Calculated properties

Compound & Space group & Functional & E$_{hull}$ [meV/atom] & E$_{coh}$ [eV per atom] & ρ [g/cm3] & ΔE$_{f}$ with SOC [eV per atom] \\
\hline
AcAgS$_{2}$ & P2$_{1}$/c & r²SCAN & 0.0 & 4.75 & 6.76 & -1.672 \\